Computed values

Q: What does GGA-PBEsol give for Ta incorporated on the Ga sublattice (Ta_{Ga}) in zinc-blende gallium antimonide (charge-neutral, N↑ − N↓ = 2) (remark: the host's gap nearly or wholly closes in this functional; sensitive to a small gap between the defect's levels)?
A: The stretching force constant between Ta and Sb (the 4 nearest Sb) is 8.2 eV/Å².